- Pa3TiSb5 [P63/mcm]: r2SCAN+rVV10 density 10.00 g/cm³, energy above competing phases -64 meV/atom, cohesive energy 5.08 eV/atom, states at Fermi level 0.51 per eV per atom
- rhombohedral LiZn4As3 [No. 166]: PBE density 5.24 g/cm³, energy above competing phases 28 meV/atom, cohesive energy 2.13 eV/atom
- cubic BeMn3O4 [No. 215]: r2SCAN density 4.52 g/cm³, energy above competing phases 61 meV/atom, cohesive energy 5.22 eV/atom
- hexagonal Sc6FeTe2 [No. 189]: r2SCAN density 4.86 g/cm³, energy above competing phases -5 meV/atom, cohesive energy 4.36 eV/atom, states at Fermi level 0.84 per eV per atom